Relaxed structures from a DFT study of the etch step (*N)2SiF2 + HF(g) + H2O(g) → (*N)SiF3 + *NH + H2O(g) (HF breaking the Si-N back bond, with H2O as the proton's relay; once the site has reacted with 1 HF; the site also has a dative bond to *NH2) on β-Si3N4(0001) with 6.0 NH2 and 6.0 NH per nm²

They can include metastable forms and reference structures, such as a clean host or a free molecule. Learned potentials proposed many of the starting structures, and made any amorphous part.

A slab (F3H47N68OSi45), relaxed in r2SCAN+rVV10 with the first 60 atoms held:
164
Lattice="13.1581 0 0 -6.5791 11.3953 0 0 0 25" pbc="T T F"
H 10.907 0.976 6
H 6.859 1.361 6
H 1.971 1.461 6
H 4.328 4.775 6
H 0.28 5.159 6
H 8.55 5.26 6
H -2.251 8.573 6
H 6.859 8.958 6
H 1.971 9.058 6
H 4.546 1.866 6.36
H -0.657 2.727 6.36
H 9.269 3.005 6.359
H -2.033 5.664 6.36
H 5.922 6.525 6.36
H 2.689 6.803 6.359
H 4.546 9.463 6.36
H -0.657 10.323 6.36
H -3.89 10.602 6.359
N 8.772 0 7.197
Si 10.487 0.212 7.197
Si 7.731 1.379 7.197
Si 1.52 2.207 7.197
N -0.203 2.392 7.197
N 4.609 2.426 7.197
N 8.752 2.779 7.197
N 2.193 3.798 7.197
Si 3.908 4.011 7.197
Si 1.152 5.177 7.197
Si 8.099 6.006 7.197
N -1.97 6.225 7.197
N 6.376 6.191 7.197
N 2.173 6.577 7.197
N -4.386 7.597 7.197
Si -2.672 7.809 7.197
Si 7.731 8.975 7.197
Si 1.52 9.804 7.197
N -0.203 9.989 7.197
N 4.609 10.023 7.197
N -4.406 10.375 7.197
N 4.386 0 8.649
N 10.985 1.02 8.649
N 1.97 1.372 8.649
N 6.783 1.406 8.649
Si 5.059 1.591 8.649
Si -1.152 2.42 8.649
Si 9.251 3.586 8.649
N -2.193 3.799 8.649
N 4.406 4.818 8.649
N 0.203 5.205 8.649
N 8.549 5.171 8.649
Si -1.52 5.389 8.649
Si 5.427 6.218 8.649
Si 2.672 7.384 8.649
N 4.386 7.597 8.649
N -2.173 8.617 8.649
N 1.97 8.969 8.649
N 6.782 9.003 8.649
Si 5.059 9.188 8.649
Si -1.152 10.017 8.649
Si -3.908 11.183 8.649
Si 10.491 0.19 10.093
Si 7.745 1.374 10.094
Si 1.511 2.192 10.139
N -0.22 2.397 10.091
N 4.626 2.422 10.097
N 8.766 2.782 10.096
N 2.193 3.787 10.122
Si 3.905 3.999 10.084
Si 1.161 5.175 10.097
Si 8.09 6.013 10.097
N -1.949 6.216 10.097
N 6.366 6.187 10.088
N 2.17 6.584 10.093
N -4.381 7.597 10.111
Si -2.664 7.803 10.105
Si 7.742 8.989 10.106
Si 1.498 9.798 10.108
N -0.227 9.993 10.101
N 4.625 10.013 10.097
N -4.403 10.402 10.108
N 2.199 11.385 10.112
N 6.813 1.382 11.544
Si -1.206 2.413 11.494
Si 9.23 3.608 11.55
N 4.379 4.837 11.521
Si 5.411 6.224 11.533
Si 2.662 7.401 11.549
Si 5.087 9.17 11.547
N 10.989 0.989 11.564
N 1.911 1.393 11.622
Si 5.104 1.6 11.552
N 10.955 3.806 11.643
N 0.227 5.158 11.562
N 8.521 5.176 11.554
Si -1.493 5.394 11.556
N 4.379 7.599 11.604
N -2.185 8.609 11.558
N 1.941 8.968 11.56
N 6.796 8.974 11.552
Si -1.184 10.016 11.564
Si -3.932 11.221 11.585
N 4.378 0.028 11.664
N 4.743 2.563 12.932
N 8.731 2.721 12.927
Si 3.892 4.029 12.944
N 6.39 6.186 12.937
N -1.997 6.268 12.928
N 2.192 6.499 12.924
N -0.185 9.994 12.949
N 4.565 10.018 12.938
N -4.468 10.324 12.934
Si 10.453 0.169 13.007
Si 7.727 1.339 13.017
N -0.209 2.406 12.957
Si 1.176 5.145 13.022
Si 8.09 6.006 13.015
Si -2.7 7.832 13.032
Si 7.713 8.944 13.043
Si 1.506 9.78 13.044
N 8.758 7.573 13.129
N 2.185 11.371 13.12
N 2.217 3.763 13.181
Si 1.62 2.133 13.25
H -0.389 3.28 13.486
H -0.709 1.731 13.598
H 4.441 1.931 13.665
H -2.342 5.642 13.65
H 5.933 6.719 13.678
H 2.742 6.782 13.734
H 4.441 9.369 13.71
H -0.537 10.639 13.652
H 9.202 3.041 13.761
H -3.916 10.525 13.757
F 2.805 1.21 13.955
N 11.123 0.945 14.418
N 0.153 5.022 14.401
N 6.806 1.259 14.469
N 4.423 4.847 14.486
N 8.614 5.181 14.454
N -2.282 8.595 14.498
N 1.812 8.993 14.537
N 6.889 9.051 14.545
H 5.42 4.68 14.602
H -0.492 5.776 14.588
H 4.328 5.959 14.604
F 4.374 7.326 14.746
H 1.228 8.177 14.674
H -1.377 8.981 14.702
H 6.49 9.967 14.699
H 6.193 1.995 14.772
H 8.084 4.375 14.753
H 6.201 8.361 14.833
H 2.751 8.731 14.817
H 10.596 1.672 14.88
F 1.013 2.117 14.886
H 11.477 0.312 15.123
H 7.226 0.753 15.235
H 0.602 4.686 15.243
H 8.736 5.817 15.232
H -2.987 8.797 15.186
H 3.908 4.399 15.261
H 2.127 2.904 15.893
O 2.707 3.525 16.379
H 2.804 3.158 17.26

A slab (F2H44N68Si45), relaxed in r2SCAN+rVV10 with the first 60 atoms held:
159
Lattice="13.1581 0 0 -6.5791 11.3953 0 0 0 25" pbc="T T F"
H 10.907 0.976 6
H 6.859 1.361 6
H 1.971 1.461 6
H 4.328 4.775 6
H 0.28 5.159 6
H 8.55 5.26 6
H -2.251 8.573 6
H 6.859 8.958 6
H 1.971 9.058 6
H 4.546 1.866 6.36
H -0.657 2.727 6.36
H 9.269 3.005 6.359
H -2.033 5.664 6.36
H 5.922 6.525 6.36
H 2.689 6.803 6.359
H 4.546 9.463 6.36
H -0.657 10.323 6.36
H -3.89 10.602 6.359
N 8.772 0 7.197
Si 10.487 0.212 7.197
Si 7.731 1.379 7.197
Si 1.52 2.207 7.197
N -0.203 2.392 7.197
N 4.609 2.426 7.197
N 8.752 2.779 7.197
N 2.193 3.798 7.197
Si 3.908 4.011 7.197
Si 1.152 5.177 7.197
Si 8.099 6.006 7.197
N -1.97 6.225 7.197
N 6.376 6.191 7.197
N 2.173 6.577 7.197
N -4.386 7.597 7.197
Si -2.672 7.809 7.197
Si 7.731 8.975 7.197
Si 1.52 9.804 7.197
N -0.203 9.989 7.197
N 4.609 10.023 7.197
N -4.406 10.375 7.197
N 4.386 0 8.649
N 10.985 1.02 8.649
N 1.97 1.372 8.649
N 6.783 1.406 8.649
Si 5.059 1.591 8.649
Si -1.152 2.42 8.649
Si 9.251 3.586 8.649
N -2.193 3.799 8.649
N 4.406 4.818 8.649
N 0.203 5.205 8.649
N 8.549 5.171 8.649
Si -1.52 5.389 8.649
Si 5.427 6.218 8.649
Si 2.672 7.384 8.649
N 4.386 7.597 8.649
N -2.173 8.617 8.649
N 1.97 8.969 8.649
N 6.782 9.003 8.649
Si 5.059 9.188 8.649
Si -1.152 10.017 8.649
Si -3.908 11.183 8.649
Si 10.494 0.19 10.094
Si 7.745 1.373 10.092
Si 1.515 2.191 10.145
N -0.216 2.399 10.084
N 4.628 2.422 10.093
N 8.765 2.782 10.095
N 2.196 3.787 10.122
Si 3.91 4.002 10.098
Si 1.165 5.172 10.096
Si 8.085 6.015 10.097
N -1.949 6.222 10.094
N 6.361 6.192 10.093
N 2.172 6.587 10.093
N -4.384 7.6 10.119
Si -2.665 7.806 10.105
Si 7.741 8.992 10.101
Si 1.498 9.797 10.102
N -0.224 9.989 10.099
N 4.623 10.008 10.098
N -4.399 10.399 10.111
N 2.201 11.383 10.118
N 6.816 1.375 11.54
Si 5.103 1.605 11.549
Si -1.203 2.425 11.481
Si 9.238 3.612 11.543
N 4.379 4.834 11.536
N 8.533 5.182 11.549
Si -1.489 5.398 11.548
Si 5.411 6.21 11.549
N 6.788 8.979 11.547
N 10.991 1 11.556
N 1.907 1.386 11.628
N -2.201 3.815 11.624
N 0.227 5.163 11.556
Si 2.659 7.39 11.558
N -2.182 8.61 11.559
N 1.943 8.964 11.556
Si 5.078 9.175 11.555
Si -1.182 10.019 11.56
Si -3.927 11.225 11.585
N 4.383 0.027 11.657
N 4.377 7.598 11.655
N -0.208 2.434 12.931
N 4.758 2.561 12.92
N 8.749 2.724 12.919
N 6.413 6.188 12.937
N -1.99 6.267 12.925
N 2.16 6.512 12.942
N -0.17 10.013 12.944
N 4.573 10.042 12.946
N -4.461 10.313 12.935
Si 10.457 0.201 13.009
Si 7.726 1.362 13.012
Si 3.925 4.043 13.009
Si 1.178 5.12 13.015
Si 8.108 6.006 13.012
Si -2.685 7.827 13.036
Si 7.71 8.936 13.016
Si 1.522 9.797 13.014
N 2.183 11.388 13.148
N 2.225 3.755 13.181
N 8.77 7.586 13.153
Si 1.63 2.131 13.271
H -0.394 3.31 13.452
H -0.707 1.773 13.572
H 2.915 6.478 13.628
H 6.072 6.856 13.628
H 4.128 9.404 13.607
H -0.515 10.672 13.638
H 4.481 1.936 13.666
H -2.296 5.637 13.66
H 9.136 3.119 13.766
H -4.091 10.682 13.798
F 2.848 1.203 13.941
N 11.105 0.973 14.42
N 0.143 4.988 14.39
N 4.298 4.955 14.432
N 6.725 8.833 14.43
N 2.105 8.983 14.421
N 6.793 1.311 14.464
N 8.628 5.17 14.45
N -2.182 8.494 14.538
H 5.264 5.163 14.632
H -0.465 5.754 14.637
H 1.792 8.038 14.588
H -1.223 8.814 14.565
H 6.044 9.558 14.591
H 6.202 2.092 14.702
F 0.997 2.022 14.841
H 8.005 4.454 14.799
H 10.592 1.682 14.921
H -2.777 9.184 14.97
H 11.662 0.423 15.057
H 0.542 4.529 15.196
H 8.861 5.807 15.202
H 7.28 0.948 15.271
H 3.798 4.654 15.257
H 7.217 8.584 15.277
H 2.091 9.533 15.269

A slab (F3H47N68OSi45), relaxed in r2SCAN+rVV10 with the first 60 atoms held:
164
Lattice="13.1581 0 0 -6.5791 11.3953 0 0 0 25" pbc="T T F"
H 10.907 0.976 6
H 6.859 1.361 6
H 1.971 1.461 6
H 4.328 4.775 6
H 0.28 5.159 6
H 8.55 5.26 6
H -2.251 8.573 6
H 6.859 8.958 6
H 1.971 9.058 6
H 4.546 1.866 6.36
H -0.657 2.727 6.36
H 9.269 3.005 6.359
H -2.033 5.664 6.36
H 5.922 6.525 6.36
H 2.689 6.803 6.359
H 4.546 9.463 6.36
H -0.657 10.323 6.36
H -3.89 10.602 6.359
N 8.772 0 7.197
Si 10.487 0.212 7.197
Si 7.731 1.379 7.197
Si 1.52 2.207 7.197
N -0.203 2.392 7.197
N 4.609 2.426 7.197
N 8.752 2.779 7.197
N 2.193 3.798 7.197
Si 3.908 4.011 7.197
Si 1.152 5.177 7.197
Si 8.099 6.006 7.197
N -1.97 6.225 7.197
N 6.376 6.191 7.197
N 2.173 6.577 7.197
N -4.386 7.597 7.197
Si -2.672 7.809 7.197
Si 7.731 8.975 7.197
Si 1.52 9.804 7.197
N -0.203 9.989 7.197
N 4.609 10.023 7.197
N -4.406 10.375 7.197
N 4.386 0 8.649
N 10.985 1.02 8.649
N 1.97 1.372 8.649
N 6.783 1.406 8.649
Si 5.059 1.591 8.649
Si -1.152 2.42 8.649
Si 9.251 3.586 8.649
N -2.193 3.799 8.649
N 4.406 4.818 8.649
N 0.203 5.205 8.649
N 8.549 5.171 8.649
Si -1.52 5.389 8.649
Si 5.427 6.218 8.649
Si 2.672 7.384 8.649
N 4.386 7.597 8.649
N -2.173 8.617 8.649
N 1.97 8.969 8.649
N 6.782 9.003 8.649
Si 5.059 9.188 8.649
Si -1.152 10.017 8.649
Si -3.908 11.183 8.649
Si 10.485 0.189 10.09
Si 7.738 1.374 10.092
Si 1.521 2.195 10.14
N -0.209 2.397 10.082
N 4.62 2.42 10.093
N 8.765 2.776 10.092
N 2.199 3.793 10.125
Si 3.917 4.004 10.101
Si 1.168 5.174 10.091
Si 8.093 6.009 10.106
N -1.95 6.224 10.091
N 6.366 6.187 10.096
N 2.176 6.587 10.096
N -4.383 7.6 10.121
Si -2.665 7.809 10.107
Si 7.741 8.993 10.102
Si 1.492 9.799 10.1
N -0.23 9.988 10.101
N 4.62 10.009 10.097
N -4.407 10.406 10.111
N 2.194 11.382 10.113
N 10.977 1.003 11.546
N 6.796 1.359 11.532
Si 5.088 1.594 11.548
Si -1.202 2.41 11.474
Si 9.247 3.59 11.549
N 4.393 4.832 11.543
Si -1.507 5.389 11.539
Si 2.679 7.405 11.547
N 6.79 8.988 11.548
N 1.909 1.407 11.631
N -2.186 3.803 11.589
N 0.222 5.168 11.563
N 8.554 5.175 11.56
Si 5.429 6.211 11.561
N -2.175 8.602 11.565
N 1.939 8.962 11.552
Si 5.08 9.188 11.561
Si -1.187 10.018 11.564
Si -3.942 11.232 11.588
N 4.368 0.02 11.662
N 4.392 7.602 11.653
N -0.216 2.369 12.947
N 4.7 2.537 12.918
N 8.773 2.702 12.92
N -1.99 6.251 12.921
N 2.192 6.537 12.943
N 4.561 10.054 12.946
N -4.472 10.32 12.934
Si 10.445 0.22 13.011
Si 7.727 1.366 12.997
Si 3.932 4.049 13.017
Si 1.211 5.16 12.967
Si 8.125 5.993 13.031
N 6.428 6.2 12.956
Si -2.679 7.816 13.04
Si 7.717 8.933 13.014
Si 1.519 9.799 13.01
N -0.177 10.015 12.951
N 8.777 7.586 13.148
N 2.173 11.384 13.131
N 2.212 3.794 13.173
Si 1.606 2.18 13.26
H -0.663 1.588 13.52
H -0.591 3.113 13.557
H 2.972 6.456 13.6
H 6.096 6.902 13.619
H 4.121 9.413 13.608
H -0.488 10.726 13.613
H 4.456 1.916 13.679
H 8.704 3.329 13.729
H -2.141 5.618 13.704
H -3.984 10.587 13.776
F 2.722 1.213 13.993
N 11.13 1.012 14.383
N 6.775 1.327 14.442
N 4.293 4.959 14.43
N 8.512 5.059 14.44
N 6.722 8.827 14.425
N 2.115 8.997 14.42
N 0.238 5.318 14.494
N -2.166 8.52 14.515
H -1.303 9.04 14.532
H 5.257 5.182 14.619
H -0.128 6.268 14.555
H 1.857 8.036 14.58
H 6.073 9.58 14.592
H 10.838 1.941 14.677
H 6.23 2.151 14.652
F -1.821 4.01 14.748
H -0.688 4.665 14.658
H 9.469 4.935 14.759
F 0.994 2.282 14.908
H 11.388 0.443 15.175
H 7.323 1.059 15.249
H 7.909 5.228 15.233
H -2.852 8.895 15.15
H 3.775 4.698 15.262
H 0.867 5.138 15.29
H 7.217 8.57 15.267
H 2.061 9.542 15.27
H 1.753 3.343 15.95
O 2.075 4.137 16.432
H 1.881 3.97 17.357

A slab (F3H47N68OSi45), relaxed in r2SCAN+rVV10 with the first 60 atoms held:
164
Lattice="13.1581 0 0 -6.5791 11.3953 0 0 0 25" pbc="T T F"
H 10.907 0.976 6
H 6.859 1.361 6
H 1.971 1.461 6
H 4.328 4.775 6
H 0.28 5.159 6
H 8.55 5.26 6
H -2.251 8.573 6
H 6.859 8.958 6
H 1.971 9.058 6
H 4.546 1.866 6.36
H -0.657 2.727 6.36
H 9.269 3.005 6.359
H -2.033 5.664 6.36
H 5.922 6.525 6.36
H 2.689 6.803 6.359
H 4.546 9.463 6.36
H -0.657 10.323 6.36
H -3.89 10.602 6.359
N 8.772 0 7.197
Si 10.487 0.212 7.197
Si 7.731 1.379 7.197
Si 1.52 2.207 7.197
N -0.203 2.392 7.197
N 4.609 2.426 7.197
N 8.752 2.779 7.197
N 2.193 3.798 7.197
Si 3.908 4.011 7.197
Si 1.152 5.177 7.197
Si 8.099 6.006 7.197
N -1.97 6.225 7.197
N 6.376 6.191 7.197
N 2.173 6.577 7.197
N -4.386 7.597 7.197
Si -2.672 7.809 7.197
Si 7.731 8.975 7.197
Si 1.52 9.804 7.197
N -0.203 9.989 7.197
N 4.609 10.023 7.197
N -4.406 10.375 7.197
N 4.386 0 8.649
N 10.985 1.02 8.649
N 1.97 1.372 8.649
N 6.783 1.406 8.649
Si 5.059 1.591 8.649
Si -1.152 2.42 8.649
Si 9.251 3.586 8.649
N -2.193 3.799 8.649
N 4.406 4.818 8.649
N 0.203 5.205 8.649
N 8.549 5.171 8.649
Si -1.52 5.389 8.649
Si 5.427 6.218 8.649
Si 2.672 7.384 8.649
N 4.386 7.597 8.649
N -2.173 8.617 8.649
N 1.97 8.969 8.649
N 6.782 9.003 8.649
Si 5.059 9.188 8.649
Si -1.152 10.017 8.649
Si -3.908 11.183 8.649
Si 10.505 0.197 10.105
Si 7.751 1.376 10.092
Si 1.51 2.191 10.138
N -0.222 2.408 10.102
N 4.625 2.423 10.087
N 8.761 2.789 10.093
N 2.186 3.784 10.131
Si 3.905 4.001 10.104
Si 1.158 5.179 10.1
Si 8.072 6.007 10.101
N -1.958 6.223 10.09
N 6.347 6.18 10.105
N 2.171 6.586 10.092
N 8.769 7.592 10.112
Si -2.672 7.804 10.093
Si 7.74 8.981 10.094
Si 1.512 9.799 10.107
N -0.211 9.989 10.088
N 4.631 10.012 10.1
N -4.385 10.376 10.098
N 2.212 11.388 10.122
N 6.826 1.392 11.542
Si 5.115 1.604 11.537
Si -1.224 2.455 11.5
Si 9.209 3.619 11.55
N -2.18 8.614 11.538
Si -1.159 10.014 11.545
N 4.409 0.025 11.617
N 11.012 1.005 11.575
N 1.901 1.336 11.606
N 10.927 3.837 11.62
N 4.352 4.805 11.564
N 0.209 5.191 11.558
N 8.5 5.184 11.56
Si -1.508 5.416 11.553
Si 5.386 6.186 11.564
Si 2.663 7.394 11.556
N 4.379 7.593 11.63
N 1.952 8.968 11.561
N 6.8 8.993 11.553
Si 5.08 9.168 11.551
Si -3.881 11.193 11.551
N 4.698 2.51 12.907
N 8.737 2.729 12.931
N -2.011 6.276 12.945
N 2.194 6.482 12.927
N -0.161 10.005 12.925
N 4.606 10.041 12.938
N -4.302 10.27 12.927
Si 10.479 0.187 13.027
Si 7.733 1.346 13.018
N -0.269 2.592 12.994
Si 3.849 3.978 13.028
Si 1.176 5.121 13.008
Si 8.076 6.003 13.032
N 6.383 6.197 12.955
Si -2.702 7.841 13.002
Si 7.765 8.966 12.984
Si 1.528 9.791 13.044
N 8.755 7.584 13.12
Si 1.518 2.004 13.188
N 2.126 3.688 13.186
N 2.205 11.382 13.15
H -0.394 3.537 13.394
H -2.446 5.645 13.618
H 2.927 6.493 13.637
H -0.519 10.622 13.648
H 4.452 1.88 13.658
H -0.845 2.044 13.658
H 9.363 2.901 13.707
H 5.913 6.661 13.729
H 4.408 9.4 13.705
H -4.253 10.83 13.77
F 0.662 0.747 14.01
F 2.729 1.496 14.228
N 0.134 5.078 14.391
N 11.011 1.009 14.465
N 6.78 1.273 14.452
N 4.234 4.842 14.46
N 8.649 5.215 14.455
H -0.523 5.83 14.532
H 1.59 8.009 14.518
N -2.204 8.571 14.507
N 1.849 8.988 14.521
N 6.901 9.107 14.527
H -1.197 8.552 14.633
H -2.478 9.546 14.571
H 6.209 2.056 14.728
H 8.208 4.344 14.712
H 5.183 5.062 14.712
H 6.683 10.087 14.691
H 5.753 8.459 14.777
H 11.835 0.638 14.92
H 2.766 9.051 14.946
F 4.797 7.975 14.969
H 7.202 0.806 15.241
H 10.297 1.199 15.152
H 3.666 4.658 15.272
H 0.566 4.778 15.253
H 8.702 5.844 15.252
H 7.545 8.789 15.262
H -3.39 7.974 15.731
O -4.189 7.742 16.277
H -3.926 7.879 17.19

A slab (F2H44N68Si45), relaxed in r2SCAN+rVV10 with the first 60 atoms held:
159
Lattice="13.1581 0 0 -6.5791 11.3953 0 0 0 25" pbc="T T F"
H 10.907 0.976 6
H 6.859 1.361 6
H 1.971 1.461 6
H 4.328 4.775 6
H 0.28 5.159 6
H 8.55 5.26 6
H -2.251 8.573 6
H 6.859 8.958 6
H 1.971 9.058 6
H 4.546 1.866 6.36
H -0.657 2.727 6.36
H 9.269 3.005 6.359
H -2.033 5.664 6.36
H 5.922 6.525 6.36
H 2.689 6.803 6.359
H 4.546 9.463 6.36
H -0.657 10.323 6.36
H -3.89 10.602 6.359
N 8.772 0 7.197
Si 10.487 0.212 7.197
Si 7.731 1.379 7.197
Si 1.52 2.207 7.197
N -0.203 2.392 7.197
N 4.609 2.426 7.197
N 8.752 2.779 7.197
N 2.193 3.798 7.197
Si 3.908 4.011 7.197
Si 1.152 5.177 7.197
Si 8.099 6.006 7.197
N -1.97 6.225 7.197
N 6.376 6.191 7.197
N 2.173 6.577 7.197
N -4.386 7.597 7.197
Si -2.672 7.809 7.197
Si 7.731 8.975 7.197
Si 1.52 9.804 7.197
N -0.203 9.989 7.197
N 4.609 10.023 7.197
N -4.406 10.375 7.197
N 4.386 0 8.649
N 10.985 1.02 8.649
N 1.97 1.372 8.649
N 6.783 1.406 8.649
Si 5.059 1.591 8.649
Si -1.152 2.42 8.649
Si 9.251 3.586 8.649
N -2.193 3.799 8.649
N 4.406 4.818 8.649
N 0.203 5.205 8.649
N 8.549 5.171 8.649
Si -1.52 5.389 8.649
Si 5.427 6.218 8.649
Si 2.672 7.384 8.649
N 4.386 7.597 8.649
N -2.173 8.617 8.649
N 1.97 8.969 8.649
N 6.782 9.003 8.649
Si 5.059 9.188 8.649
Si -1.152 10.017 8.649
Si -3.908 11.183 8.649
Si 10.505 0.194 10.104
Si 7.748 1.376 10.093
Si 1.513 2.19 10.14
N -0.219 2.405 10.098
N 4.625 2.424 10.088
N 8.76 2.786 10.091
N 2.189 3.784 10.132
Si 3.907 4.002 10.101
Si 1.159 5.176 10.099
Si 8.074 6.012 10.098
N -1.956 6.227 10.084
N 6.349 6.18 10.101
N 2.172 6.586 10.091
N 8.769 7.595 10.115
Si -2.671 7.809 10.102
Si 7.739 8.985 10.1
Si 1.506 9.798 10.104
N -0.216 9.99 10.094
N 4.628 10.009 10.099
N -4.387 10.381 10.101
N 2.21 11.387 10.13
N 6.821 1.395 11.543
Si 5.107 1.606 11.54
Si -1.221 2.456 11.493
Si 9.215 3.62 11.542
Si -1.509 5.416 11.543
N 4.4 0.027 11.632
N 11.013 1.006 11.573
N 1.902 1.344 11.612
N 10.929 3.835 11.607
N 4.354 4.814 11.558
N 0.209 5.185 11.554
N 8.507 5.182 11.551
Si 5.398 6.19 11.565
Si 2.667 7.388 11.554
N 4.383 7.592 11.65
N -2.179 8.612 11.551
N 1.95 8.963 11.558
N 6.799 8.993 11.55
Si 5.087 9.17 11.554
Si -1.169 10.014 11.555
Si -3.896 11.189 11.567
N 4.701 2.525 12.909
N 8.744 2.73 12.922
N -2.01 6.274 12.923
N 2.183 6.487 12.927
N -0.155 10.02 12.934
N 4.578 10.039 12.934
N -4.348 10.278 12.936
Si 10.476 0.197 13.025
Si 7.729 1.36 13.014
N -0.266 2.6 12.981
Si 3.849 3.995 13.018
Si 1.165 5.125 13.009
Si 8.099 6.01 13.019
N 6.399 6.19 12.953
Si -2.696 7.841 13.034
Si 7.732 8.96 13.017
Si 1.536 9.799 13.018
N 8.76 7.589 13.144
Si 1.527 2.011 13.199
N 2.13 3.698 13.201
N 2.197 11.393 13.173
H -0.404 3.541 13.38
H 4.412 1.888 13.642
H -0.834 2.047 13.646
H -2.383 5.644 13.629
H 2.932 6.452 13.619
H 6.057 6.861 13.639
H 4.186 9.404 13.629
H -0.512 10.664 13.636
H 9.361 2.917 13.703
H -4.243 10.808 13.792
F 0.681 0.809 14.067
F 2.764 1.499 14.217
N 6.768 1.304 14.449
N 4.25 4.907 14.435
N 0.125 5.091 14.393
N 8.667 5.187 14.435
N 6.752 8.908 14.435
N 2.099 8.963 14.418
N 11.029 1.008 14.459
H -0.505 5.865 14.548
N -2.171 8.499 14.534
H 5.227 5.111 14.589
H 1.786 8.014 14.56
H -1.186 8.732 14.556
H 6.138 9.692 14.597
H 6.167 2.084 14.666
H 8.183 4.347 14.714
H 11.87 0.649 14.892
H -2.691 9.296 14.874
H 10.337 1.232 15.158
H 0.56 4.777 15.249
H 8.8 5.803 15.226
H 7.236 0.95 15.271
H 3.802 4.577 15.278
H 7.266 8.671 15.273
H 2.081 9.492 15.279
